- 4H-silicon carbide, complex of a F interstitial and substitutional B on the Si site, most stable geometry for each charge state: r²SCAN (remark: the pair may not be bound; its two charges lie on unlike sites or axes; not checked against measurements) transition level (-2/0) above E_v 1.74 eV, pressure derivative of the (0/-2) level position above the valence-band maximum -2 meV/GPa, pressure coefficient of the energy separation from the (0/-2) level up to the CBM 4 meV/GPa
- baddeleyite-type hafnia, Al interstitial: DD-RSH-CAM (remark: a lower state may be missing; this method missed its lab check) transition level (+1/+3) above E_v 5.18 eV, transition level (+1/+3) below E_c 1.60 eV
- rhombohedral antimony(III) telluride, substitutional Sn on the Te site, at the 6c position, 3 × Sb at ⟨d⟩ = 3.00 Å: HSE (remark: an unsure finite-size correction; a lower state may be missing; spin-orbit coupling matters here, and is left out; may be too deep; this method missed its lab check) double acceptor level (-2/-1) above E_v 0.02 eV, double acceptor level (-2/-1) below E_c 0.41 eV
- vacancy at a Ge site in free-standing monolayer puckered GeSe: dielectric-dependent range-separated hybrid r²SCAN (remark: an unsure charge correction; such values missed their lab check) transition level (-2/0) above E_v 1.46 eV, transition level (-2/0) below E_c 1.19 eV, ε(0/-2) vs. vacuum -4.05 eV
- ferroelectric LiNbO3 (R3c), In on Nb's site: r²SCAN with HSE06 band edges (remark: an unsure finite-size correction; the carriers may be the host's own; a charge may not be stable; the host's gap is unsure; the carriers probably lie mostly on the host's atoms) transition level (+3/+4) above E_v 0.82 eV, transition level (+3/+4) below E_c 4.21 eV
- IGZO (P2/m), complex of an O self-interstitial and a H interstitial, ordered cation arrangement, net magnetization 1 μB (q = 0), 0 μB (q = -1): DD-r²SCAN (remark: one charge is never the lowest (negative U)) acceptor level (-1/0) above E_v 1.98 eV, acceptor level (-1/0) below E_c 2.10 eV
- ordered inverse spinel zinc orthostannate (P4_122), substitutional B on the Zn site, substitutional site 4a, coordination number 6 with O ligands, mean bond length at the site 2.13 Å: r²SCAN with HSE06 band edges + a hydrogenic model with r²SCAN's band mass (remark: the host's gap may be too narrow; this method missed its lab check) donor level (0/+1) above E_v 3.24 eV, donor level (0/+1) below E_c 0.03 eV
- free-standing 2H-MoS2 monolayer with Ni at the Mo site: rev-vdW-DF2 (remark: such values missed their lab check) donor level (0/+1) above E_v 0.18 eV, donor level (0/+1) below E_c 1.55 eV, ε(+1/0) vs. vacuum -5.98 eV, acceptor level (-1/0) above E_v 1.21 eV, acceptor level (-1/0) below E_c 0.51 eV, ε(0/-1) vs. vacuum -4.95 eV
- monoclinic arsenic selenide (P2_1/c), substitutional O on the Se site, site 4e (2 × As, mean bond length 2.41 Å): r²SCAN+rVV10 with HSE06 band edges (remark: not converged with the cell's size; a lower state may be missing; a charge may not be stable; the carriers may be the host's own) transition level (-2/0) above E_v 1.95 eV, transition level (-2/0) below E_c 0.04 eV
- β-gallium(III) oxide, substitutional N on the O site, oxygen site having 3 gallium neighbours, mean distance 1.87 Å, excess of spin-up over spin-down worth 1 μB at charge 0 and 0 μB at charge -1, charge -1 relaxed to a metastable form: HISS (remark: this method missed its lab check) acceptor level (-1/0) above E_v 3.70 eV, acceptor level (-1/0) below E_c 1.69 eV [observed: Ga2O3 (β, C2/m): defect level above the valence band 0.165 eV (film, for N, acceptor)]
- ordered Hf0.5Zr0.5O2 (P2_1), substitutional Si on the Hf site, alloy with ordered site occupancies: r²SCAN with HSE06 band edges (remark: a charge may not be stable; the host's gap may be too narrow) double acceptor level (-2/-1) above E_v 4.97 eV, double acceptor level (-2/-1) below E_c 0.73 eV
- monoclinic zirconium dioxide, substitutional Se on the O site, most stable geometry for each charge state: DD-r²SCAN (remark: not checked against measurements) acceptor level (-1/0) above E_v 5.51 eV, pressure derivative of the (0/-1) level position above the valence-band maximum 25 meV/GPa, pressure coefficient of the energy separation from the (0/-1) level up to the CBM -23 meV/GPa